tetragonal YSi2(101)/orthorhombic Tl2BeF4(001) by r2SCAN+rVV10 → shortest distance across 2.22 Å, interface dipole -0.0103 eV
K0.5Ag0.5NbO3/La0.5Y0.5Al0.5Sc0.5O3 heterojunction, strained to SrTiO3 (001) by a dielectric-dependent hybrid+SOC → hole barrier from the first layer into the second 0.680 eV, calculated first layer's gap 2.59 eV, calculated second layer's gap 6.67 eV
quartz-type AlAsO4(0001)/hexagonal WSe2(0001) by r2SCAN+rVV10 → work of separation 0.290 J/m², shortest distance across 2.92 Å, interface dipole 0.380 eV
cubic LuNiSb(110)/cubic BP(110) by r2SCAN+rVV10 → work of separation 2.22 J/m², shortest distance across 2.16 Å, interface dipole -1.56 eV